Computed values

* GeS3Sr (space group R3m): GLLB-SC hole eff. mass (directional harmonic avg.) 0.999 mₑ
* Li5OP (space group F-43m): PBE hole eff. mass (directional harmonic avg.) 0.300 mₑ
* Ga2Ge4O11 (space group P-1), in the unit cell of In2Ge4O11: LDA hole eff. mass (directional harmonic avg.) 3.457 mₑ
* P2Pb2S7 (space group C2), ε_[001] = -0.5%, uniaxial: mBJ hole eff. mass (directional harmonic avg.) 1.257 mₑ
* GeN4OSeSi3 (space group P1), +0.75% biaxial strain parallel to (100): PBE (remark: doubtful) hole eff. mass (directional harmonic avg.) 3.367 mₑ
* Al2As5Ga4P (space group Cm), +3% biaxial strain parallel to (100): r2SCAN hole eff. mass (directional harmonic avg.) 0.176 mₑ
* Cd2F6Zn (space group Immm): PBEsol (remark: doubtful) hole eff. mass (directional harmonic avg.) 3.276 mₑ
* SeTeW (space group Cm): optB88-vdW hole eff. mass (directional harmonic avg.) 1.130 mₑ
* ordered Sn0.2Si0.8C (space group I-4m2), -1.5% biaxial strain parallel to (100): PBE (remark: doubtful) hole eff. mass (directional harmonic avg.) 0.550 mₑ
* Al2GaInOS5 (space group P1), +1.5% biaxial strain parallel to (001): PBEsol (remark: doubtful) hole eff. mass (directional harmonic avg.) 1.025 mₑ
* I2SSb2Se, free-standing 2D crystal, biaxially strained in plane by -1.5%: r2SCAN+D3(BJ) (remark: doubtful) hole eff. mass (directional harmonic avg.) 0.926 mₑ
* ordered GaP0.75As0.25 (space group Cm), ε_[010] = +1.5%, uniaxial: PBEsol hole eff. mass (directional harmonic avg.) 0.168 mₑ